{"formula": "amorphous InGaZnO4 of low density (4.75 g/cm³)", "case": "Ga atom (bonded to 4 O; 2.47 Å from the defect) at interstitial H (charge -1; as a hydroxyl; nearest metals Ga at 2.5 Å, Zn at 2.5 Å, Ga at 2.9 Å, Zn at 2.9 Å and Zn at 3.2 Å)", "xc": "LAK on r²SCAN geometries", "remark": "such values missed their lab check; a learned potential made the glass; metals trap two of the electrons, and in HSE06 such forms are almost never as stable as charge +1; includes a lasting rearrangement of the glass", "⁷¹Ga QCC (C_Q) [MHz]": 18.6}